Computed values

crystal & space group & case & theory & r$_{min}$(Ge–Se), charge state q = +4 [Å] & off-center distance of the Ge dopant, charge state +4 [Å] & r$_{min}$(Ge–Zn), charge state q = +2 [Å] & off-center distance of the Ge dopant, charge state +2 [Å] & r$_{min}$(Ge–Zn), charge state q = +1 [Å] & off-center distance of the Ge dopant, charge state +1 [Å] \\
\hline
cubic MgZn$_7$Se$_8$ & F$\bar{4}$3m, #216 & Ge$_\text{Se}$ center, ordered alloy, 16e site, CN = 4 (Zn), mean bond 2.47 Å & DD-RSH-CAM & 2.54 & 2.00 & 2.45 & 1.15 & 2.68 & 0.01 \\